DFT results

monoclinic Ga2 In1 N3 (Cm, No. 8), -3% biaxial strain in the (001) plane by PET-OMAD-S (machine-learned potential) => energy relative to the unstrained cell 20.27 meV/atom, mean in-plane stress, positive in tension -8.900 GPa
Ni3CoAl6 (P3m1) by PBEsol => density 4.906 g/cm³, mean distance to the nearest neighbour 2.410 Å, lattice constant a 3.988 Å, lattice constant c 9.751 Å, mean distance from the Ni site to its 11 nearest neighbours 2.527 Å